aqueous [ReO2(C6H6O7)(OH)(H2O)] complex, distorted octahedral, singlet, ligand bound by 1 alcohol O and 1 carboxyl O, protonated at carboxyl O ×2; ligand, in any protonation state: citrate by B3LYP-D4/C-PCM with no outer waters => Re–O bond length to the ligand's alcohol group 1.913 Å, rhenium–carboxyl oxygen bond length 2.097 Å, shortest Re–O_oxo bond distance 1.697 Å, longest Re=O bond length 1.707 Å, Re–O distance to the hydroxido ligand 1.888 Å, Re–O(H2O) bond length 2.287 Å